Simulation summary

Within r²SCAN, a Zn atom (neighbours O at 1.93, 1.96 and 2.07 Å; nearest metal Zn at 3.00 Å; 1.74 Å from the defect) at an O vacancy with one H 2.9 Å away (charge 0; as H on metal; the missing O was bonded to 1 Ga and 3 Zn; the metals nearest to the vacant site are Zn at 1.7 Å, Zn at 1.9 Å, Ga at 3.4 Å, Zn at 3.4 Å and Ga at 3.6 Å) in amorphous Ga-Zn-O with Ga:Zn = 1:2 (remark: a learned potential made the glass; this form is never the stable one in HSE06) is found to have a net s spin on the atom (in its PAW sphere) of 0.064 electrons, a net p spin on the atom (in its PAW sphere) of 0.044 electrons and a net d spin on the atom (in its PAW sphere) of 0.005 electrons.

Within HSE06 ΔSCF on r2SCAN geometries, an O atom (neighbours Zn at 1.87 Å (which has 3 O), Zn at 2.02 Å (4 O), Zn at 2.08 Å (4 O), In at 2.26 Å (5 O); 1.49 Å from the defect) at an O vacancy (charge +2; the missing O was bonded to 1 In and 3 Zn; nearest metals Zn at 2.1 Å, Zn at 2.1 Å, In at 2.5 Å, Zn at 2.8 Å and In at 3.3 Å) in amorphous In-Zn-O with In:Zn = 1:3 (remark: not checked against measurements; a learned potential made the glass; without the cell's charged background, about 0.2 eV higher per unit of positive charge) is found to have a core-level O 1s binding-energy shift (relative to its element's mean in the defect-free film) of 1.11 eV.

Within HSE06 on r2SCAN geometries, an O atom (bonded to 1 In and 2 Zn; to 2 In and 2 Zn without the defect; 2.53 Å from the defect) at an O vacancy with two H 4.3 Å away (charge 0; as two H on metals; the missing O was bonded to 4 In; the metals nearest to the vacant site are In at 2.2 Å, In at 2.7 Å, In at 2.7 Å, In at 2.9 Å and Zn at 3.0 Å) in amorphous In-Zn-O with In:Zn = 1:2 (remark: such values missed their lab check; a learned potential made the glass; includes a lasting rearrangement of the glass; the sign means little, as η is near 1) is found to have a quadrupole coupling C_Q of ¹⁷O of 4.63 MHz.

Within HSE06-D3(BJ) on r2SCAN+rVV10 geometries, a 6-layer stack of BN in Ab Bc Ab Bc Ca Ab stacking (stacking notation starts at the bottom, capitals mark anions) (remark: not checked against measurements) is found to have an electrostatic potential step (vacuum above minus below) of 345.7 mV and an out-of-plane 2D polarization (positive upward) of 3.061 pC/m.